Calculated properties

We ran r2SCAN+rVV10 on BaZr4S8 in R-3m and found that its bulk modulus is 43 GPa. When VIr6Al5 in Immm is calculated with r2SCAN, the mean Bader charge (V) is 1.22 e, the mean Bader charge (Ir) is -2.09 e and the mean Bader charge (Al) is 2.27 e. We ran r2SCAN on Cs2AuF6 in C2/m and found that its energy above hull is 0.0 meV/atom, its cohesive energy is 3.20 eV/atom, its density is 5.55 g/cm³ and its formation energy with spin-orbit coupling is -2.104 eV/atom. When ErNi3Al9 in R32 is calculated with r2SCAN, the absorption of a small sphere in water (400 to 700 nm) is 8.8 μm²/μm³ and the absorption of a small sphere in water (700 to 1350 nm) is 4.1 μm²/μm³. We ran r2SCAN on CsMnTc2O8 in C2/m and found that its energy of formation is -1.75 eV/atom. We ran r2SCAN+U on ZnNiF4 in P-1 and found that its mean electron mass is 0.70 m_e. We ran r2SCAN on BaCaLa2In4 in R-3m and found that its colour CIELAB (L*) is 85, its colour CIELAB (a*) is -3, its colour CIELAB (b*) is 7 and its colour CIELAB (C*) is 8. When Ba4Bi3 in I-43d is calculated with r2SCAN+rVV10, the shear modulus is 13.9 GPa, the Young's modulus is 35.9 GPa, the Poisson ratio is 0.29, the density is 6.57 g/cm³, the hydrostatic bulk modulus is 28.2 GPa and the universal anisotropy index is 0.53. We ran r2SCAN on copper magnesium tin selenide in Pmn21 and found that its electron mass (along c) is 0.092 m_e, its electron mass (along a) is 0.11 m_e and its electron mass (along b) is 0.11 m_e. We ran r2SCAN+U on Ni3Ti(PO4)4 in Pm and found that its elastic constant (C44) is 58.6 GPa, its elastic constant (C55) is 52.3 GPa, its elastic constant (C66) is 40.8 GPa, its elastic constant (C15) is 3.0 GPa, its elastic constant (C25) is 1.5 GPa and its elastic constant (C35) is 1.0 GPa. We ran r2SCAN on Gd3Si2S8Cl in C2/c and found that its mean Bader basin volume (Gd) is 16.9 Å³, its mean Bader basin volume (Si) is 5.3 Å³, its mean Bader basin volume (S) is 27.4 Å³ and its mean Bader basin volume (Cl) is 31.8 Å³. When Y8Sn3Te4Se in R-3m is calculated with r2SCAN+rVV10, the calculated band gap with spin-orbit coupling is 0.00 eV. When CoAl2S4 in Fd-3m is calculated with r2SCAN, the net moment is 0.00 μB/atom. When Y3SbSe in Pnma is calculated with r2SCAN+rVV10, the nearest neighbours (Y–Se) is 2.75 Å and the nearest neighbours (Y–Sb) is 3.17 Å. We ran r2SCAN+U on NiMoO4 in P21/c and found that its electrons per atom (filled shells, Ni 3d) is 8.1, its band centre from the valence band top (filled shells, Ni 3d) is -2.35 eV, its electrons per atom (filled shells, Mo 4d) is 3.4, its band centre from the valence band top (filled shells, Mo 4d) is -4.02 eV, its electrons per atom (filled shells, O 2p) is 4.8 and its band centre from the valence band top (filled shells, O 2p) is -2.59 eV. We ran r2SCAN + SOC on Na3POS3 in Cmc21 and found that its valence spin splitting is 0.00 meV and its conduction spin splitting is 0.00 meV.